First-principles data

With r2SCAN+rVV10, we obtain for Na3Tl2NbSe6 (C2/m) a theoretical energy band gap of 0.00 eV.
With GW (G0W0@r2SCAN), we obtain for Rb$_{2}$Se$_{2}$ (#189) a theoretical energy band gap of 3.20 eV.
Calculations on Cs$_{3}$YTh$_{2}$S$_{6}$ (#12) with HSE06 yield a theoretical energy band gap of 0.00 eV.
With HSE06, we obtain for Rb$_{2}$MnNp$_{3}$S$_{8}$ (#160) a theoretical energy band gap of 2.12 eV.
Calculations on Zr$_{2}$CoPt$_{9}$ (#123) with r²SCAN yield a theoretical energy band gap of 0.00 eV.
With HSE06, we obtain for CsEu2I5 (P21/c) a theoretical energy band gap of 3.55 eV.
With r²SCAN, we obtain for Zr2Nb4Al3C3 (C2/c) a theoretical energy band gap of 0.00 eV.
With r2SCAN+U, we obtain for orthorhombic NH$_{4}$MnF$_{3}$ a theoretical energy band gap of 4.23 eV.